Computed values

Formula  Space group  System  Theory  Remark  Result
Ga4 N3 P1  #215  -  WC  -  mean atomic volume 14 Å³ per atom
LiInO2  I41/amd  -1.5% biaxial strain in the (001) plane  DFT (PBEsol)  -  strain perpendicular to the (001) plane 2.753 %
Mg1 O2 Zn1  #7  -  rigid-ion Morse (force field)  -  mean atomic volume 12 Å³ per atom
In5P4As  R3m  +3% biaxial strain in the (0001) plane  DFT (PBE)  -  strain perpendicular to the (0001) plane -1.569 %
Ge1 O6 Sn1 Zn2  #146  -  DFT (PBE)  -  a-axis length 5.211 Å; lattice parameter c 13.75 Å; D_calc 6.442 g/cc; mean NN distance 1.967 Å; distance from oxygen to the closest atom in its first coordination shell 1.917 Å; maximum first-shell bond length around oxygen 2.308 Å
Mo1 Se4 Te4 W3  #8  +1.6% equibiaxial strain in (100)  MACE-MPA-0+D3(BJ) (machine-learned potential)  -  mean atomic volume 23 Å³ per atom
Bi1 Na1 O6 Ti2  #146  -  r2SCAN meta-GGA  -  hole effective mass (harmonic mean over directions) 2.428 mₑ
L12 PtNi3  #221  fixed PtCu3 cell  DFT (PBE)  -  mean NN distance 2.637 Å; avg. NN distance at the Ni site (12 neighbors) 2.637 Å
Al4 Ge1 S10 Si1  #31  -  PET-OMat-S (machine-learned potential)  without LO-TO splitting  maximum zone-center phonon frequency (no LO-TO splitting) 565 cm-1
γ′-Fe3PdN  -  -  DFT (PBEsol)  -  single-crystal elastic constant C44 88.67 GPa; maximum site-projected spin moment 2.500 μB; νH 0.303; polycrystalline longitudinal elastic wave velocity vl 6.303 km s⁻¹; transverse elastic wave velocity in the polycrystal 3.352 km s⁻¹; Debye temperature from elastic constants 501.8 K
Mo1 S8 Ta1 W2  #25  -  PBE+D3(BJ)  -  formation energy from the elements -1.0 eV/atom
Al1 Ga1 Sb2  #115  -  DFT-LDA  -  mean atomic volume 28 Å³ per atom
Al2Hf2O7  C2/m  -  r2SCAN meta-GGA  -  mean atomic volume 12 Å³ per atom
As6 B5 Sc1  #38  -  rev-vdW-DF2  -  mean atomic volume 16 Å³ per atom
InLiO  C2/m  -  DFT (PBE)  -  D_calc 4.504 g/cc; mean NN distance 2.032 Å; a-axis length 6.419 Å; unit-cell edge length b 7.230 Å; lattice parameter c 8.758 Å; β (conventional cell) 91.41 °
Mo1 N6 Ta5  #25  -  DFT (PBEsol)  -  mean atomic volume 11 Å³ per atom
Mg3PdCu8  P-4m2  +2.25% shear strain between [100] and [001]  EAM (force field)  -  strain energy per atom 1.054 meV per atom; τ 1.021 GPa
La1 Pb1 Sn2  #123  -  DFT (PBEsol)  doubtful  mean Fermi speed 5.448 10⁵ m/s
Ge2InGaTe5  P3m1  -  DFT-LDA  -  formation energy from the elements -0.2 eV/atom
Ge1 P8 Si5  #9  -  PET-MAD-S 1.6 (machine-learned potential)  -  mean atomic volume 21 Å³ per atom
alpha-Ti  #194  -  DFT-LDA  -  density of states within about 0.2 eV of the Fermi energy 1.135 states/eV per atom; mean Fermi speed 2.628 10⁵ m/s
K2Na2PBr  P4mm  -  DFT (PBE)  -  D_calc 2.054 g/cc; mean NN distance 3.030 Å; a-axis length 4.967 Å; lattice parameter c 7.705 Å; mean first-shell distance at the K site 3.765 Å
Cd1 Se1 Te1 Zn1  #156  uniaxial [1-100] strain of -3%  Stillinger-Weber (force field)  -  strain energy per atom 5.451 meV per atom; longitudinal stress in uniaxial tension (+) or compression (−) -2.093 GPa
Co1 Fe2 Ni5  #47  (100)-plane biaxial strain: -2.4%, cell clamped out of plane  WC  -  density of states within about 0.2 eV of the Fermi energy 0.614 states/eV per atom; electron spin polarization in an energy window around EF -53.81 %; maximum site-projected spin moment 2.687 μB